compound & symmetry & system & method & remark & result \\
\hline
Cs₂ZnSiTe₄ & I4̄2m, tetragonal & - & N12 & - & volume 37 Å³/atom \\
BaSrCaFeO₅ & Imm2, orthorhombic & at 4 GPa & optB86b-vdW & - & net magnetic moment 0.3 μB/atom \\
Ba2AuTlO4 & P4/mmm & on the lattice of Ba2AuInO4 & rMGGAC & - & onset of strong absorption (10 per μm) 3.384 eV; reflectance at 589 nm 16.01 %; refractive index at 589 nm 2.334; extinction coefficient at 589 nm 0.019; refractive index at 193 nm 1.838; extinction coefficient at 193 nm 0.965 \\
Y₂AlInO₆ & Cm, monoclinic & - & HSE06 hybrid DFT & doubtful: it includes the strain energy of another functional's geometry & energy of mixing from YInO3 and YAlO3 in the P63cm structure -4.030 meV/atom \\
Zr₆Ti₄ZnAg & I4/mmm, tetragonal & - & r2SCAN meta-GGA & - & volume 20 Å³/atom \\
HfTiCoNi & Amm2 & on the lattice of HfZrCoNi & SevenNet-0 (machine-learned potential) & - & lowest optical phonon at the zone centre (negative if imaginary) 65.93 cm⁻¹ \\
Zr₂Sn₂PtS₁₀ & P3̄m1, trigonal & - & vdW-DF-cx & - & mean electron effective mass 0.55 m_e \\
KLaS2 & R-3m & -1.5% uniaxial strain along [1-100] & GGA-PBEsol & without LO-TO splitting & highest zone-center phonon frequency 241 cm-1 \\